First-principles data

HSE06 ΔSCF on r2SCAN+rVV10 geometries gives an F atom (bonded to W, and to Hf of the surface; F-W 1.96 Å, F-surface Hf 2.36 Å) of intact adsorbed WF6 on clean m-HfO$_{2}$(001) (adsorbed at an areal density of 0.95/nm²) (remark: its lab check passed, but had no case like this; the surface is metastable, as it has a lower form; at best metastable, as a reacted form is lower; a bond of the surface opens) a BE(F 1s) relative to E$_{vac}$ of the surface prior to adsorption (single-line experimental calibration) of 691.73 eV.